DFT results

| formula | space group | method | result |
|---|---|---|---|
| Pt3Mg5 | I4/mcm, #140 | r²SCAN | lattice constant a 10.24 Å; lattice constant c 5.307 Å; density 8.436 g/cm³; mean distance to the nearest neighbour 2.693 Å; shortest distance between two atoms 2.653 Å |
| Zn2Cs2STe2 | C2/m, #12 | HSE | lattice constant a 14.12 Å; lattice constant b 4.470 Å; lattice constant c 9.009 Å; density 4.672 g/cm³; mean distance to the nearest neighbour 2.739 Å; β of the conventional cell 121.3 ° |